Calculated properties

We ran EAM (force field) on Mo5 W3 (space group Cmm2) (+1.2% uniaxial strain along [100]) and found that its volume is 15.8 Å³ per atom.

When Bi1 Sb1 Se3 (space group R3m) is calculated with LDA, the shear modulus (Hill average) is 29.43 GPa, the Young's modulus (Hill average) is 73.14 GPa, the elastic constant C11 is 100.8 GPa, the elastic constant C12 is 28.10 GPa, the elastic constant C13 is 30.73 GPa and the elastic constant C33 is 58.61 GPa.

When Cd4 Hg1 S5 (space group P6₃mc) is calculated with PBE+D3 (remark: doubtful: it includes the strain energy of another functional's geometry), the energy relative to the P3m1 order with 20% unlike pairs is 0.043 meV/atom.

When Ge1 O1 Ru2 (space group P6̄m2) is calculated with LDA (remark: doubtful: it includes the strain energy of another functional's geometry), the energy of formation is -0.14 eV per atom.

We ran rev-vdW-DF2 on AgScF4 (space group R-3m) (on the lattice of NaScF4) and found that its hole mass (harmonic mean over directions) is 2.948 m_e.

We ran HSE06 on Al1 Ga1 In1 N3 (space group P3m1) and found that its computed smallest direct gap is 1.849 eV.

We ran PBEsol on Ag1 Cr1 Se1 Te1 (space group R3m) (+3% biaxial strain in the (0001) plane, other dimensions held) and found that its density of states within about 0.2 eV of the Fermi level is 0.476 states/eV per atom, its mean Fermi velocity is 3.371 10⁵ m/s, its spin polarisation near the Fermi level is 99.21 %, its largest spin moment on one atom is 2.951 μB, its energy relative to the unstrained cell is 16.86 meV/atom and its mean in-plane stress, positive in tension is 3.361 GPa.

When beta-Si₃N₄ is calculated with PBEsol, the density is 3.177 g/cm³, the mean distance to the nearest neighbour is 1.737 Å, the lattice constant a is 7.627 Å, the lattice constant c is 2.911 Å and the mean distance from the Si site to its 4 nearest neighbours is 1.739 Å. In the lab, it shows a density of 3170 kg/m³, or 3.17 g/cm³ (β) and a = 7.595, c = 2.902 Å (β, X-ray diffraction).

When Mo1 S1 Te3 W1 (space group Imm2) is calculated with r2SCAN0, the computed band gap is 1.35 eV.

We ran RPBE on hcp Li (+5.4% shear strain between [11-20] and [1-100]) (remark: without LO-TO splitting) and found that its top optical phonon is 322 cm⁻¹.

We ran PET-OMAD-S (machine-learned potential) on CdBe3SSe3 (space group R3m) (remark: without LO-TO splitting) and found that its top optical phonon is 531 cm⁻¹.

When Ge6 Si5 Sn1 (space group C2) (+2% biaxial strain in the (010) plane) is calculated with PBEsol, the volume is 22.8 Å³ per atom.